Calculated properties

r2SCAN predicts that monoclinic Y-Pd-Al compound Y3Pd2Al4 in C2/m has a modulus of elasticity in shear of 46.4 GPa, an E of 118 GPa, a Poisson's ratio (μ) of 0.27, a density of 5.22 g cm⁻³, a bulk modulus B of 83.6 GPa and a universal anisotropy index A^U of 0.30.

r2SCAN gives tetragonal Pd-Zn-Al compound PdZnAl4 in I4_1/amd (remark: metallic, and in good metals electrons carry most of the heat) a K/μ of 2.06, a speed of longitudinal sound waves of 6.07 km/s, a transverse sound velocity of 3.30 km/s, an average elastic wave velocity vm of 3.68 km/s, a Debye temperature θD of 425 K and an amorphous limit of the lattice thermal conductivity of 1.1 W/mK.

r2SCAN predicts that cubic Hf-Zr-Mn-Co compound HfZrMnCo in F-43m has a 3d orbital population per Co atom (occupied states) of 7.8 and a band center ε_3d − EF of occupied Co states of -2.26 eV.

r2SCAN predicts that tetragonal scandium cobalt ruthenium carbide ScCoRu2C in P4/mmm has a ρλ figure of merit along the worst transport axis of 21.4 ×10⁻¹⁶ Ω m².